| compound | symmetry | case | theory | remark | spin-up minus spin-down electron count in the atom's Voronoi cell [electrons] |
|---|---|---|---|---|---|
| 4H-SiC | - | Au interstitial (Au_i), 4H polytype, charge +2, spin 1/2, about Cs symmetry, nucleus: C with 4 Si at 1.88 to 1.89 Å, 2.86 Å from the atom with the most spin | r2SCAN on HSE06 geometries | - | 0.037 |
| low quartz (SiO2) | - | Na–C complex (Na_i–C_O), charge 0, spin 1/2, about C1 symmetry, nucleus: Si with 3 O at 1.60 to 1.65 Å and 1 C at 1.85 Å, part of the defect, 1.85 Å from the atom with the most spin | DD-PBE0 on HSE06 geometries | - | 0.014 |
| c-Si | - | F–S complex (F_i–S_Si), charge 0, spin 1/2, about Cs symmetry, nucleus: Si with 1 S at 2.31 Å and 3 Si at 2.33 to 2.36 Å, with the most spin, mean of 2 alike | PBEsol on HSE06 geometries | probably depends on the cell's size; sensitive to the k-mesh | 0.053 |
| HfO2 | Pca2_1 | H–Al complex (H_i–Al_Hf), charge -1, spin 1/2, about C1 symmetry, nucleus: Hf with 7 O at 2.03 to 2.27 Å, 5.91 Å from the atom with the most spin | DD-PBE0 on HSE06 geometries | this charge is never the stable one; the electron may be partly the host's own | 0.004 |
| ordered Hf0.5Zr0.5O2 | Pc | vacancy–Ga complex (Vac_O–Ga_Hf), polar orthorhombic phase, Hf and Zr in alternate (001) planes, charge +2, spin 1/2, on the O site with 2 Hf and 1 Zr at a mean 2.11 Å, about C1 symmetry, nucleus: Ga with 5 O at 1.88 to 2.12 Å, part of the defect, 2.01 Å from the atom with the most spin | PBEsol on HSE06 geometries | - | -0.008 |
| sinoite (Si2N2O) | - | N–F complex (N_O–F_O), charge +1, spin 1/2, about Cs symmetry, nucleus: Si with 3 N at 1.68 Å and 1 F at 1.78 Å, 3.17 Å from the atom with the most spin, mean of 2 alike | PBEsol on HSE06 geometries | - | 0.002 |
| rutile SnO2 | P4_2/mnm | vacancy–Sb complex (Vac_Sn–Sb_Sn), charge -2, spin 1/2, about C1 symmetry, nucleus: Sn with 6 O at 2.06 to 2.07 Å, 3.56 Å from the atom with the most spin | PBEsol on HSE06 geometries | not fully relaxed | -0.001 |
| C | Fd-3m | substitutional Mo impurity (Mo_C), charge -1, spin 1/2, about D2d symmetry, nucleus: C with 4 C at 1.52 to 1.54 Å, 5.06 Å from the atom with the most spin, mean of 4 alike | r2SCAN on HSE06 geometries | - | 0.001 |
| monoclinic ZrO2 | P21/c | F on O's site next to interstitial F, charge -1, spin 1/2, on the O site with 3 Zr at a mean 2.09 Å, about C1 symmetry, nucleus: Zr with 6 O at 2.03 to 2.30 Å and 1 F at 2.34 Å, 3.42 Å from the atom with the most spin | r2SCAN on HSE06 geometries | - | 0.040 |
| corundum (Al2O3) | - | Hf–C complex (Hf_Al–C_Al), charge +1, spin 1/2, about C3 symmetry, nucleus: Al with 6 O at 1.77 to 2.21 Å, 3.0 Å from the atom with the most spin, mean of 3 alike | DD-PBE0 on HSE06 geometries | this charge is never the stable one | 0.003 |
| wurtzite AlN | P6_3mc | C–C complex (C_N–C_N), charge +3, spin 1/2, about Cs symmetry, nucleus: Al with 3 N at 1.81 to 2.19 Å, 2 C at 1.93 to 2.24 Å and 2 Al at 2.61 Å, 2.24 Å from the atom with the most spin | r2SCAN on HSE06 geometries | - | 0.103 |
| zinc-blende GaP | - | Li incorporated on the Ga sublattice (Li_Ga), charge -1, spin 1/2, about C3v symmetry, nucleus: Ga with 4 P at 2.31 to 2.38 Å, 4.6 Å from the atom with the most spin, mean of 6 alike | r2SCAN on HSE06 geometries | - | 0.000 |
| β-Ga2O3 | C2/m | Fe on Ga's site next to Li on Ga's site, charge +1, spin 3, on the Ga site with 4 O at a mean 1.84 Å and the Ga site with 6 O at a mean 2.00 Å, about C1 symmetry, nucleus: Fe with 6 O at 1.71 to 2.13 Å, part of the defect and with the most spin | r2SCAN on HSE06 geometries | - | 3.365 |
| cubic InP | F-43m | vacancy–N complex (Vac_P–N_P), charge 0, spin 1/2, about C1 symmetry, nucleus: In with 3 P at 2.58 to 2.66 Å and 1 In at 3.24 Å, 4.24 Å from the atom with the most spin | DD-PBE0 on HSE06 geometries | this charge is never the stable one | 0.070 |
| wurtzite GaN | P63mc | K on Ga's site, charge 0, spin 1, about Cs symmetry, nucleus: K with 5 N at 2.35 to 3.05 Å, part of the defect, 2.35 Å from the atom with the most spin | PBEsol on HSE06 geometries | - | 0.080 |
| hexagonal La2O3 | - | vacancy–Hf complex (Vac_O–Hf_La), charge -3, spin 1, on the O site with 4 La at a mean 2.39 Å, about Cs symmetry, nucleus: La with 6 O at 2.40 to 3.03 Å, 3.69 Å from the atom with the most spin, mean of 2 alike | r2SCAN on HSE06 geometries | the ground state is unsure | 0.337 |
| Ge-I | - | Zn interstitial (Zn_i), at the measured lattice, charge +1, spin 1/2, about Td symmetry, nucleus: Ge with 4 Ge at 2.45 Å, 7.36 Å from the atom with the most spin, mean of 4 alike | HSE06 hybrid DFT | probably depends on the cell's size | 0.001 |
| zinc-blende Si0.5Ge0.5 | - | Pt incorporated on the Si sublattice (Pt_Si), an ordered alloy, charge +1, spin 1/2, about C3v symmetry, nucleus: Ge with 3 Si at 2.39 to 2.42 Å and 1 Pt at 2.43 Å, 2.43 Å from the atom with the most spin, mean of 3 alike | DD-PBE0 on HSE06 geometries | sensitive to the k-mesh | 0.038 |
| β-Si3N4 | - | Tc incorporated on the Si sublattice (Tc_Si), charge +2, spin 1/2, about Cs symmetry, nucleus: Si with 4 N at 1.70 to 1.81 Å, 3.09 Å from the atom with the most spin, mean of 2 alike | DD-PBE0 on HSE06 geometries | - | 0.008 |
| zircon-type HfSiO4 | - | Sb incorporated on the Hf sublattice (Sb_Hf), charge 0, spin 1/2, about D2d symmetry, nucleus: Si with 4 O at 1.62 Å, 3.01 Å from the atom with the most spin, mean of 2 alike | PBEsol on HSE06 geometries | this charge is never the stable one | 0.006 |